CAM-B3LYP predicts that Bi substituting for P in GaBP2 [P-4m2] (1 in 16) has a theoretical widest gap near the Fermi level of 3.468 eV and a theoretical gap between filled and empty levels of 3.468 eV.
LDA predicts that a neutral missing fluorine atom in HgMnF6 [R-3, #148] (32-atom cell, from the pure elements) (remark: doubtful: it includes the strain energy of another functional's geometry) has a formation energy of 3.3 eV.
HSE06 predicts that TaRh2 (001) [Cmcm, #63] (9.7 Å film) has a theoretical band gap of 0.0 eV.
PBEsol predicts that a hafnium dopant on a scandium site in Sc2ZnAl3 [R-3m, #166] (1 in 8) has a substitution energy of 0.2 eV.
MACE-MPA-0 (machine-learned potential) predicts that TaAsTe [Immm, #71] has a volume of 21 Å³/atom.
r2SCAN predicts that the (010) surface of BaIrO5 [P-1] (11.6 Å film) has a density of states within about 0.2 eV of the Fermi level of 0.577 states/eV per atom.
r2SCAN predicts that Sn2MnTe4 (100) [C2/m, #12] (20.3 Å film) has a work function of 4.6 eV.
HISS predicts that the (100) surface of SrO2 [Immm] (10.5 Å film) has an electron affinity of 0.7 eV.
r2SCAN gives Zr2TaGe2 (100) [P4/mbm, #127] (6.9 Å film) a mean distance to the nearest neighbour of 2.694 Å, a distance between the film's outermost nuclei of 5.627 Å and a shortest distance between two atoms of 2.630 Å.
PET-MAD-S 1.6+D3(BJ) (machine-learned potential) gives Al5GaAsP5 [R3] an elastic constant C44 of 38.52 GPa, a highest zone-centre vibration of the computed cell of 443.4 cm⁻¹, an energy of mixing from Ga6AsP5 and Al6AsP5 in the R3 structure of 1.933 meV/atom, a Poisson's ratio (Hill average) of 0.257, a Vickers hardness (empirical estimate) of 7.128 GPa and a longitudinal speed of sound in a polycrystal of 7.034 km/s.
optB86b-vdW predicts that S substituting for Se (site 2 of 3) in a sheet of Hf2PtSe3Te3 (1 in 9) (remark: doubtful) has an electron affinity of 4.6 eV.
PBEsol+DMFT predicts that a manganese dopant on a rhodium site in KRhSe2 [R3m, #160] (14.3% Mn) has a largest lasting moment of a d shell in the paramagnet of 4.243 μB and a largest instantaneous moment of a d shell of 4.335 μB.
HSE06 predicts that a (110) slab of Ca4ZrPd5 (about 10 Å thick ({110} on the underlying cubic axes)) has a theoretical band gap of 0.0 eV.
PBEsol predicts that a (001) slab of alumina (Al2O3) [P2_1/c, #14] (10.1 Å film) has an ionization energy of 7.4 eV.
LDA gives a molybdenum dopant on a cobalt site in Co2ZrSi2 [I4/mmm, #139] (1 in 10) a density of states within about 0.4 eV of the Fermi level of 0.677 states/eV per atom.
LDA gives a scandium dopant on a calcium site in CaLaCd2 [Fm-3m, #225] (12.5% Sc) a density of states within about 0.4 eV of the Fermi level of 0.731 states/eV per atom.